optB88-vdW predicts that Pt2Mo-type VNi2 (Immm) (-1.6% biaxial strain in the (001) plane) has an electronic density of states near the Fermi level (within about 0.2 eV) of 0.830 states/eV per atom and an average Fermi velocity of 3.605 10⁵ m/s.
DFT (LDA) gives Zn1 Zr3 (P-6m2) an electronic density of states near the Fermi level (within about 0.2 eV) of 0.886 states/eV per atom and an average Fermi velocity of 3.425 10⁵ m/s.
DFT (PBEsol) predicts that Ni1 Pd2 Ti1 (P4/mmm) has an electronic density of states near the Fermi level (within about 0.2 eV) of 0.503 states/eV per atom, an average Fermi velocity of 2.087 10⁵ m/s, a VRH shear modulus G of 102.1 GPa, a Young's modulus (Voigt–Reuss–Hill average) of 263.4 GPa, a C11 of 307.8 GPa and a C12 of 167.0 GPa.
optB88-vdW predicts that Ag1 Cd1 Sc1 Y1 (F-43m) has an electronic density of states near the Fermi level (within about 0.2 eV) of 1.041 states/eV per atom and an average Fermi velocity of 3.106 10⁵ m/s.
WC predicts that Cu2 Ge2 Zr1 (I4/mmm) has an electronic density of states near the Fermi level (within about 0.2 eV) of 0.347 states/eV per atom.
hybrid DFT (HSE06) gives L12 titanium trialuminide (remark: doubtful: the k-mesh, or the interpolation on it, may be too coarse) an electronic density of states near the Fermi level (within about 0.2 eV) of 0.507 states/eV per atom and an average Fermi velocity of 5.712 10⁵ m/s.
LAK predicts that Mg1 Rh1 Zr2 (P4mm) (at 1.5 GPa) has an electronic density of states near the Fermi level (within about 0.2 eV) of 0.470 states/eV per atom and an average Fermi velocity of 4.086 10⁵ m/s.
DFT (LDA) gives Ni1 Ru2 Y3 (P4/mmm) ((110)-plane biaxial strain: +2%, cell clamped out of plane) an electronic density of states near the Fermi level (within about 0.2 eV) of 0.441 states/eV per atom, a strain-induced change in total energy of 11.69 meV per atom and a mean biaxial stress (tension positive) of 4.953 GPa.
BLYP predicts that V1 W1 Zr1 (P4/nmm) has an electronic density of states near the Fermi level (within about 0.2 eV) of 1.227 states/eV per atom.
DFT (PBEsol) gives AlB2-type BaGa<sub>2</sub> an electronic density of states near the Fermi level (within about 0.2 eV) of 0.671 states/eV per atom and an average Fermi velocity of 3.006 10⁵ m/s.
SCAN gives NbRuIrCo (Pmmm) (at 1.5 GPa) an electronic density of states near the Fermi level (within about 0.2 eV) of 0.755 states/eV per atom and an average Fermi velocity of 4.241 10⁵ m/s.
revTPSS gives L12 ZrPt<sub>3</sub> (Pm-3m) an electronic density of states near the Fermi level (within about 0.2 eV) of 0.164 states/eV per atom and an average Fermi velocity of 3.825 10⁵ m/s.